AlAs₃GaIn, (112̄0) slab, slab thickness of about 8 Å, indexed in the ordered cell, As atoms nearest the surface replaced with Sb; DFT (PBE); ionization potential (IP) 4.8 eV
zinc-blende indium(III) antimonide (110) surface, d_slab = 14.1 Å; DFT (PBE); ionization potential (IP) 4.5 eV; vs experiment: ionisation energy = 4.77 eV (single crystal, (110) face, 300 K, p-type, 5e14 cm-3, photoelectric emission)
cuprous sulfide (001) surface in P4₃2₁2, d_slab = 10.4 Å; PBEsol+D3(BJ); ionization potential (IP) 4.6 eV
MgSe₃Zn₂ (112̄0) surface in P3m1, d_slab = 8.1 Å; DFT (PBEsol); ionization potential (IP) 5.9 eV
Ge₃Si (010) surface in Imm2, slab thickness 19.6 Å, H-passivated; DFT-LDA; ionization potential (IP) 4.2 eV
MgSn5O6 in Pm, sheet, 2 layers; HSE06@PBE (remark: doubtful); ionization potential (IP) 4.7 eV
GaInS₂ in P3m1, two-dimensional structure, 4-layer; DFT (r2SCAN) (remark: doubtful); ionization potential (IP) 6.5 eV
AuCoH₄O₄ in P1̄, two-dimensional structure, 1L nanosheet; r2SCAN+rVV10; ionization potential (IP) 3.3 eV
Cu2GaAlO4 in P-3m1, (11-20) surface, 7.4 Å film; DFT (PBEsol); ionization potential (IP) 4.8 eV
Ga4AlAs5 in Cm, (010) surface, 6.1 Å film; vdW-DF; ionization potential (IP) 5.1 eV
Ge₂N₂O (010) surface in Cmc2₁, d_slab = 8.7 Å; DFT (PBEsol); ionization potential (IP) 6.6 eV
rhombohedral aluminium carbide (112̄0) surface in R3̄m, d_slab = 8.3 Å; DFT (r2SCAN); ionization potential (IP) 4.9 eV
CaF₄Sr (112̄0) surface in R3̄m, d_slab = 4.0 Å; HSE06@PBE; ionization potential (IP) 8.9 eV
InGaPSb in R3m, (11-20) surface, 8.6 Å film; DFT (PBE); ionization potential (IP) 4.8 eV
Ge₃SSeTe (010) surface in Cm, d_slab = 4.0 Å; DFT (PBEsol); ionization potential (IP) 4.8 eV
CdPb₃S₄ (112̄0) surface in R3̄m, d_slab = 4.1 Å; DFT (PBEsol); ionization potential (IP) 5.0 eV